Relaxed structures from a DFT study of Ga on Al's site near the interface of Al2O3 on Al0.25Ga0.75N(0001)

They can include metastable forms and reference structures, such as a clean host or a free molecule. Learned potentials proposed many of the starting structures, and made any amorphous part.

A periodic cell (Al70Ga57H4N75O79), relaxed in HSE06:
285
Lattice="11.4785 0 0 -0.4415 11.47 0 -0.3357 -0.4538 23.5157" pbc="T T T"
N 3.487 0.884 0.027
N 5.572 3.176 0.051
N 2.524 3.996 0.127
N 10.946 4.793 0.121
N 7.837 5.489 0.078
N 0.798 10.09 0.074
N 0.353 1.68 0.209
N 8.721 2.393 0.159
N 4.704 6.285 0.215
N 6.914 8.584 0.2
N 6.53 0.159 0.326
N 1.73 7.08 0.289
N 10.037 7.842 0.332
N 3.942 9.329 0.262
N 9.11 10.918 0.332
Al 5.17 1.456 0.735
Ga 2.178 2.177 0.732
Ga 7.344 3.713 0.692
Ga 10.471 3.004 0.756
Ga 4.315 4.46 0.775
Ga 1.217 5.253 0.811
Ga 9.565 5.998 0.812
Ga 6.533 6.756 0.79
Ga 2.562 10.623 0.768
Ga 10.95 11.338 0.813
Al 8.279 0.714 0.887
Al 3.482 7.572 0.854
Ga 0.35 8.351 0.859
Ga 8.661 9.09 0.903
Al 5.66 9.831 0.869
N 5.165 1.392 2.68
N 2.147 2.168 2.707
N 10.509 2.969 2.711
N 7.392 3.723 2.694
N 4.308 4.488 2.734
N 6.516 6.795 2.744
N 3.392 7.559 2.741
N 2.545 10.668 2.729
N 8.235 0.68 2.765
N 1.233 5.301 2.764
N 9.605 6.012 2.768
N 0.387 8.306 2.8
N 8.718 9.088 2.82
N 5.654 9.889 2.755
N 10.942 11.37 2.756
Al 6.496 0.181 3.342
Al 3.436 0.93 3.341
Ga 5.632 3.192 3.324
Ga 2.542 3.975 3.349
Ga 0.358 1.697 3.358
Ga 8.729 2.474 3.356
Ga 10.943 4.746 3.383
Ga 7.826 5.5 3.361
Ga 4.746 6.281 3.357
Al 1.675 7.043 3.379
Ga 10.062 7.804 3.385
Ga 6.947 8.576 3.409
Ga 3.862 9.365 3.352
Ga 0.802 10.115 3.402
Ga 9.157 10.887 3.396
N 6.517 0.178 5.244
N 3.4 0.897 5.259
N 0.308 1.721 5.316
N 8.779 2.476 5.316
N 5.641 3.214 5.283
N 2.539 3.976 5.302
N 10.923 4.706 5.344
N 7.807 5.543 5.315
N 4.79 6.314 5.315
N 1.661 7.035 5.278
N 10.031 7.837 5.337
N 3.835 9.387 5.303
N 0.821 10.127 5.347
N 9.169 10.838 5.349
N 6.985 8.562 5.36
Ga 8.282 0.68 5.925
Ga 5.172 1.429 5.901
Ga 2.092 2.192 5.947
Al 10.5 2.958 5.948
Ga 7.412 3.733 5.918
Ga 4.316 4.506 5.892
Ga 9.601 6.026 5.923
Al 6.527 6.805 5.911
Ga 3.425 7.582 5.917
Ga 0.344 8.327 5.938
Al 8.731 9.085 5.932
Ga 5.629 9.868 5.915
Al 2.547 10.632 5.926
Ga 11.385 -0.081 5.964
Ga 1.219 5.253 5.951
N 4.269 4.498 7.833
N 6.533 6.808 7.799
N 8.752 9.1 7.829
N 2.566 10.609 7.827
N -0.058 -0.049 7.922
N 8.284 0.707 7.885
N 5.158 1.447 7.853
N 2.057 2.23 7.925
N 10.498 2.907 7.859
N 7.437 3.702 7.871
N 1.25 5.228 7.928
N 9.617 6.014 7.865
N 3.431 7.624 7.87
N 0.347 8.317 7.888
N 5.585 9.878 7.863
Ga 5.626 3.237 8.437
Ga 4.758 6.3 8.414
Ga 6.961 8.62 8.438
Ga 6.5 0.194 8.5
Ga 3.395 0.924 8.509
Al 0.329 1.692 8.543
Al 8.748 2.451 8.459
Al 2.571 3.972 8.479
Ga 10.906 4.72 8.505
Ga 7.84 5.525 8.467
Ga 1.678 7.055 8.507
Ga 10.057 7.795 8.506
Al 3.856 9.381 8.468
Ga 0.808 10.097 8.536
Ga 9.194 10.888 8.5
N 8.777 2.474 10.342
N 4.771 6.283 10.334
N 5.604 3.274 10.374
N 2.652 3.984 10.39
N 7.812 5.541 10.417
N 6.94 8.701 10.372
N 3.854 9.418 10.365
N 9.216 10.887 10.448
N 6.461 0.21 10.462
N 3.367 0.896 10.479
N 0.303 1.686 10.495
N 10.875 4.702 10.476
N 1.694 7.032 10.482
N 10.062 7.763 10.454
N 0.851 10.047 10.502
Ga 7.405 3.72 10.912
Ga 1.234 5.204 10.889
Ga 5.123 1.518 11.023
Al 10.457 2.936 11.041
Al 4.384 4.566 10.983
Ga 6.506 6.87 10.96
Ga 3.497 7.601 10.969
Ga 8.749 9.111 11
Al 5.595 9.911 10.982
Ga 8.282 0.692 11.054
Ga 2.084 2.235 11.063
Ga 0.34 8.259 11.145
Al 2.554 10.605 11.108
Ga -0.058 -0.18 11.182
Ga 9.538 6.014 11.172
H 8.318 0.72 12.594
O 7.336 3.372 12.745
O 4.739 4.767 12.749
O 1.153 4.995 12.719
O 6.612 7.354 12.725
O 5.34 9.909 12.723
O 4.738 2.03 12.841
O 3.886 7.484 12.771
O 9.077 8.966 12.823
O 10.405 2.982 12.867
O 2.596 10.792 12.905
O 1.877 2.434 12.986
O 9.009 6.119 13.008
O 0.239 7.88 13.05
O -0.236 10.733 12.989
Al 5.693 3.389 13.621
Al 8.169 7.654 13.56
Al 8.755 2.856 13.747
Al 0.511 3.566 13.665
Al 5.332 8.296 13.689
Al 3.999 6.045 13.795
Al 0.837 6.376 13.784
Al 4.172 10.734 13.824
Al 10.583 9.203 13.944
Al 3.327 2.169 13.978
Al 1.144 11.162 14.189
O 8.696 1.285 14.621
O -0.364 5.362 14.598
O 2.414 6.174 14.644
O 5.547 0.402 14.807
O 4.156 3.532 14.843
Al 9.335 5.711 14.798
O 6.975 8.567 14.756
O 5.111 6.784 14.912
O 4.254 9.308 14.859
O 3.101 0.697 14.989
O 9.026 3.961 15.047
O 9.593 7.607 14.993
O 0.443 0.805 15.065
O 6.699 2.918 15.074
O 0.758 9.657 15.124
O 9.485 10.201 15.118
Al 10.172 0.453 15.26
Al 7.047 1.09 15.424
O 0.842 3.356 15.398
O 7.525 5.858 15.539
Al 8.014 9.551 15.842
Al 6.515 7.245 16.005
Al 7.504 4.142 16.18
Al 4.511 0.756 16.343
Al -0.117 4.744 16.328
Al 2.36 6.345 16.415
O 7.273 11.019 16.408
Al 4.033 9.032 16.546
Al 0.554 1.934 16.556
Al 4.356 3.859 16.586
O 2.523 8.098 16.724
O 10.315 1.287 16.783
O 9.75 5.693 16.816
Al 1.005 9.11 16.768
O 0.747 6.14 16.87
Al 9.646 7.473 16.915
O 6.149 1.349 17.016
O 7.989 8.187 16.988
O 3.818 2.266 17.131
O 5.933 4.413 17.233
O 5.312 7.952 17.222
O 3.27 5.11 17.283
O 10.825 8.769 17.295
O 3.931 10.662 17.283
O -0.203 3.415 17.553
O 8.494 3.706 17.662
Al 7.158 0.315 17.922
O 1.517 1.333 17.994
Al 9.614 2.39 17.952
O 1.568 9.801 18.368
Al 9.079 5.244 18.56
O 8.487 1.112 18.651
Al 3.261 2.236 18.807
O 9.725 7.106 18.858
Al 5.04 7.562 18.933
Al 10.329 9.23 18.96
Al 1.54 -0.076 19.104
Al 5.885 4.537 19.055
O 5.858 10.748 19.059
O 2.101 3.59 19.216
Al 2.916 5.215 19.247
O 8.748 10.049 19.17
Al 4.059 10.568 19.206
O -0.608 10.943 19.189
Al 0.274 3.366 19.338
O 4.632 5.903 19.299
O 3.736 8.726 19.264
O 1.679 6.559 19.362
O 3.386 0.527 19.468
O 10.553 2.068 19.482
O 4.783 3.184 19.534
O 10.639 4.84 19.501
Al 1.94 8.361 19.536
Al 9.853 0.398 19.562
O 7.526 5.103 19.581
Ga 7.119 9.56 19.644
Al -0.192 6.57 19.695
O 6.474 7.915 19.819
O 0.118 8.424 19.958
O 1.585 -0.349 21.03
O 6.707 2.005 21.232
O 0.541 3.527 21.222
O 3.035 5.033 21.18
O 3.967 10.525 21.189
O 9.279 0.517 21.287
O 3.398 2.197 21.436
Al 5.215 2.852 21.423
O 5.78 4.677 21.428
O 2.04 8.582 21.353
O 8.929 3.759 21.485
Al 7.581 5.033 21.518
O 10.807 6.284 21.46
O 7.233 9.641 21.516
Al 3.177 0.371 21.563
O 8.014 6.827 21.619
O 4.806 7.552 21.615
O 10.021 9.194 21.629
Al 0.471 9.52 21.641
Al 10.585 4.461 21.719
Al 8.324 2.031 21.778
Al 2.232 3.55 21.759
Al 6.614 7.971 21.77
Al 4.455 5.806 21.864
Al 3.661 8.92 21.911
Al 9.621 7.456 22.02
Al 8.736 10.385 22.027
H 0.012 1.204 22.705
H 6.224 -0.316 22.818
H 1.364 6.65 22.786

A periodic cell (Al70Ga57H4N75O79, charge -1, net moment 1 μB), relaxed in HSE06:
285
Lattice="11.4785 0 0 -0.4415 11.47 0 -0.3357 -0.4538 23.5157" pbc="T T T"
N 3.489 0.884 0.019
N 5.57 3.177 0.037
N 2.523 3.996 0.122
N 10.946 4.795 0.118
N 7.836 5.489 0.068
N 0.798 10.091 0.067
N 0.352 1.682 0.201
N 8.719 2.393 0.152
N 4.704 6.286 0.209
N 6.913 8.585 0.194
N 6.53 0.16 0.32
N 1.732 7.081 0.283
N 10.037 7.844 0.327
N 3.943 9.329 0.259
N 9.109 10.92 0.329
Al 5.169 1.457 0.732
Ga 2.177 2.177 0.731
Ga 7.343 3.714 0.691
Ga 10.471 3.004 0.754
Ga 4.314 4.46 0.773
Ga 1.217 5.255 0.811
Ga 9.564 5.999 0.812
Ga 6.532 6.757 0.789
Ga 2.561 10.624 0.768
Ga 10.951 11.34 0.812
Al 8.277 0.716 0.885
Al 3.481 7.572 0.853
Ga 0.351 8.352 0.858
Ga 8.66 9.091 0.903
Al 5.661 9.833 0.868
N 5.164 1.393 2.674
N 2.147 2.168 2.703
N 10.509 2.97 2.705
N 7.39 3.725 2.688
N 4.308 4.489 2.728
N 6.514 6.797 2.74
N 3.392 7.56 2.737
N 2.545 10.669 2.725
N 8.233 0.682 2.761
N 1.232 5.304 2.761
N 9.603 6.014 2.764
N 0.387 8.307 2.797
N 8.718 9.09 2.818
N 5.653 9.89 2.751
N 10.941 11.371 2.753
Al 6.495 0.182 3.341
Al 3.437 0.931 3.34
Ga 5.632 3.193 3.325
Ga 2.542 3.975 3.349
Ga 0.358 1.698 3.358
Ga 8.728 2.476 3.356
Ga 10.942 4.746 3.384
Ga 7.824 5.501 3.362
Ga 4.745 6.282 3.358
Al 1.676 7.045 3.379
Ga 10.062 7.806 3.387
Ga 6.947 8.577 3.41
Ga 3.861 9.366 3.353
Ga 0.802 10.117 3.402
Ga 9.156 10.889 3.397
N 6.518 0.178 5.242
N 3.401 0.897 5.257
N 0.308 1.722 5.316
N 8.779 2.476 5.315
N 5.641 3.214 5.283
N 2.541 3.977 5.301
N 10.922 4.707 5.344
N 7.806 5.544 5.316
N 4.791 6.316 5.315
N 1.661 7.036 5.277
N 10.031 7.839 5.338
N 3.836 9.388 5.303
N 0.821 10.129 5.348
N 9.168 10.837 5.349
N 6.985 8.562 5.36
Ga 8.282 0.681 5.927
Ga 5.172 1.429 5.903
Ga 2.093 2.194 5.947
Al 10.5 2.958 5.948
Ga 7.412 3.733 5.92
Ga 4.316 4.507 5.894
Ga 9.601 6.026 5.925
Al 6.526 6.806 5.913
Ga 3.425 7.582 5.92
Ga 0.344 8.328 5.941
Al 8.731 9.086 5.935
Ga 5.628 9.869 5.917
Al 2.548 10.633 5.926
Ga 11.384 -0.08 5.966
Ga 1.219 5.254 5.952
N 4.268 4.498 7.838
N 6.532 6.809 7.802
N 8.752 9.102 7.832
N 2.566 10.61 7.828
N -0.059 -0.047 7.926
N 8.282 0.709 7.888
N 5.158 1.448 7.857
N 2.056 2.231 7.928
N 10.495 2.906 7.861
N 7.437 3.703 7.876
N 1.251 5.229 7.931
N 9.618 6.014 7.869
N 3.431 7.627 7.875
N 0.347 8.319 7.892
N 5.584 9.88 7.867
Ga 5.626 3.239 8.44
Ga 4.756 6.302 8.416
Ga 6.96 8.621 8.439
Ga 6.5 0.196 8.502
Ga 3.394 0.924 8.51
Al 0.328 1.694 8.543
Al 8.748 2.451 8.46
Al 2.57 3.973 8.482
Ga 10.908 4.72 8.506
Ga 7.841 5.526 8.469
Ga 1.678 7.055 8.511
Ga 10.057 7.796 8.508
Al 3.855 9.382 8.47
Ga 0.808 10.098 8.538
Ga 9.193 10.89 8.501
N 8.777 2.474 10.345
N 4.771 6.284 10.339
N 5.604 3.275 10.38
N 2.655 3.985 10.396
N 7.812 5.542 10.422
N 6.939 8.702 10.377
N 3.855 9.42 10.37
N 6.463 0.211 10.468
N 3.368 0.895 10.484
N 0.302 1.688 10.498
N 10.874 4.701 10.481
N 1.694 7.032 10.491
N 10.062 7.764 10.46
N 0.852 10.049 10.508
N 9.216 10.887 10.452
Ga 7.406 3.721 10.914
Ga 1.233 5.202 10.89
Ga 5.123 1.518 11.026
Al 10.457 2.937 11.041
Al 4.384 4.567 10.985
Ga 6.506 6.872 10.959
Ga 3.495 7.601 10.971
Ga 8.749 9.111 11
Al 5.596 9.912 10.982
Ga 8.284 0.692 11.054
Ga 2.084 2.234 11.06
Ga 0.341 8.26 11.148
Al 2.554 10.606 11.111
Ga -0.057 -0.178 11.182
Ga 9.54 6.014 11.175
H 8.321 0.728 12.594
O 1.15 4.99 12.725
O 6.608 7.353 12.728
O 5.343 9.906 12.726
O 4.741 2.031 12.85
O 7.337 3.376 12.751
O 4.739 4.769 12.754
O 3.884 7.485 12.776
O 9.073 8.971 12.829
O 10.405 2.979 12.872
O 2.597 10.795 12.912
O 1.878 2.429 12.992
O 9.003 6.122 13.018
O -0.238 10.735 12.997
O 0.235 7.885 13.062
Al 5.693 3.393 13.622
Al 8.165 7.657 13.559
Al 8.758 2.858 13.745
Al 0.516 3.555 13.661
Al 5.329 8.293 13.689
Al 3.994 6.044 13.798
Al 0.832 6.375 13.783
Al 4.175 10.731 13.822
Al 10.581 9.206 13.942
Al 3.329 2.171 13.98
Al 1.144 11.168 14.189
O 8.691 1.288 14.624
O -0.369 5.375 14.609
O 2.409 6.174 14.648
O 5.543 0.4 14.81
O 4.153 3.537 14.847
Al 9.33 5.715 14.801
O 6.971 8.568 14.76
O 5.107 6.782 14.916
O 4.252 9.307 14.86
O 3.096 0.706 14.999
O 9.584 7.611 15.001
O 0.44 0.812 15.063
O 6.692 2.919 15.081
O 9.022 3.963 15.05
O 0.761 9.668 15.131
O 9.484 10.204 15.121
Al 10.17 0.456 15.258
Al 7.042 1.092 15.424
O 0.837 3.36 15.399
O 7.52 5.857 15.549
Al 8.013 9.551 15.842
Al 6.511 7.246 16.007
Al 7.5 4.141 16.184
Al 4.505 0.757 16.344
Al -0.121 4.745 16.328
Al 2.355 6.344 16.418
O 7.269 11.019 16.406
Al 4.029 9.031 16.546
Al 0.551 1.936 16.555
Al 4.356 3.861 16.589
O 2.519 8.097 16.726
O 10.312 1.286 16.782
O 9.746 5.696 16.822
Al 1.004 9.116 16.771
O 0.748 6.13 16.887
Al 9.642 7.477 16.916
O 6.145 1.348 17.017
O 7.985 8.19 16.992
O 3.817 2.269 17.136
O 5.932 4.411 17.241
O 5.309 7.953 17.223
O 3.271 5.113 17.284
O 10.825 8.769 17.297
O 3.928 10.662 17.282
O -0.209 3.413 17.551
O 8.493 3.705 17.663
Al 7.156 0.314 17.922
O 1.51 1.332 17.993
Al 9.613 2.39 17.951
O 1.57 9.804 18.369
O 8.485 1.113 18.647
Al 9.077 5.246 18.56
Al 3.264 2.239 18.814
O 9.723 7.115 18.861
Al 5.039 7.563 18.935
Al 10.324 9.224 18.965
Al 1.537 -0.074 19.104
Al 5.885 4.538 19.065
O 5.855 10.748 19.057
O 2.098 3.593 19.207
Al 2.916 5.215 19.247
O 8.743 10.051 19.161
Al 4.056 10.568 19.205
O -0.611 10.939 19.189
Al 0.272 3.368 19.335
O 4.631 5.905 19.298
O 3.735 8.726 19.257
O 1.682 6.561 19.364
O 3.386 0.528 19.463
O 10.551 2.068 19.48
O 4.78 3.186 19.534
O 10.639 4.844 19.49
Al 1.941 8.362 19.536
Al 9.851 0.396 19.559
O 7.527 5.107 19.578
Ga 7.117 9.56 19.643
Al -0.19 6.57 19.693
O 6.475 7.915 19.815
O 0.122 8.422 19.956
O 1.586 -0.348 21.025
O 6.709 2.011 21.219
O 0.54 3.532 21.214
O 3.036 5.031 21.175
O 3.966 10.525 21.182
O 9.275 0.516 21.28
O 3.392 2.197 21.426
Al 5.215 2.852 21.429
O 5.781 4.68 21.416
O 2.043 8.586 21.35
O 8.931 3.76 21.477
Al 7.583 5.035 21.522
O 10.806 6.284 21.454
O 7.232 9.642 21.513
Al 3.175 0.372 21.564
O 8.014 6.83 21.613
O 4.804 7.553 21.606
O 10.018 9.195 21.617
Al 0.471 9.521 21.64
Al 10.585 4.463 21.723
Al 8.324 2.032 21.774
Al 2.23 3.551 21.759
Al 6.614 7.972 21.77
Al 4.455 5.807 21.861
Al 3.662 8.922 21.913
Al 9.621 7.457 22.018
Al 8.735 10.386 22.026
H 0.012 1.204 22.697
H 6.223 -0.316 22.812
H 1.366 6.651 22.78
